One N2 molecule in amorphous Si-O-C network in which 9% of the atoms are C and none are H (model stoichiometry Si₄₂C₁₀O₆₄) (at one cell's bottleneck, in a ring of 6 Si, 1 C and 5 O atoms, centred 1.73 Å from the nearest atom of the undisturbed glass, closest contact N to O 2.29 Å) was studied in r2SCAN+rVV10 (remark: the glass is a bond-switching model; for the intact gas, which may also react with the glass), where its length of the activated jump equals 8.2 Å, its max. net displacement of a matrix atom in the diffusion jump equals 0.0 Å, its ΔE‡ for that one hop from the shallower to the deeper site (coarser settings) equals 3.06 eV and its energy barrier for that single jump from its lower-energy side at coarser settings equals 3.11 eV.

Within r2SCAN+rVV10, one CO2 molecule in SiO₂ glass with six Si atoms per OH group (represented by Si₃₆O₇₅H₆) (at one cell's bottleneck, centred 2.14 Å from the nearest atom of the undisturbed glass, closest contact O to H 1.83 Å) (remark: the glass is a bond-switching model; a lower path may be missing) is found to have a length of the activated jump of 3.4 Å, a max. net displacement of a matrix atom in the diffusion jump of 2.4 Å, a ΔE‡ for that one hop from the shallower to the deeper site (coarser settings) of 0.37 eV and an energy barrier for that single jump from its lower-energy side at coarser settings of 0.47 eV.

Within r2SCAN+rVV10, one H2O molecule in 7 at.% F-doped silica glass (SiOF) modeled as Si₃₆F₈O₆₈ (at one cell's bottleneck, in a ring of 8 Si and 8 O atoms, centred 1.72 Å from the nearest atom of the undisturbed glass, closest contact H to F 1.91 Å) (remark: the glass is a bond-switching model) is found to have a length of the activated jump of 3.4 Å, a max. net displacement of a matrix atom in the diffusion jump of 1.1 Å, a ΔE‡ for that one hop from the shallower to the deeper site (coarser settings) of 0.19 eV and an energy barrier for that single jump from its lower-energy side at coarser settings of 0.58 eV.

One N2 molecule in Si₂₈B₆P₄O₇₅ model of BPSG with three B and two P for every 14 Si (at one cell's bottleneck, in a ring of 5 Si, 2 B and 7 O atoms, centred 1.97 Å from the nearest atom of the undisturbed glass, closest contact N to B 2.59 Å) was studied in r2SCAN+rVV10 (remark: the glass is a bond-switching model), where its length of the activated jump equals 9.5 Å, its max. net displacement of a matrix atom in the diffusion jump equals 0.2 Å, its ΔE‡ for that one hop from the shallower to the deeper site (coarser settings) equals 1.01 eV and its energy barrier for that single jump from its lower-energy side at coarser settings equals 1.04 eV.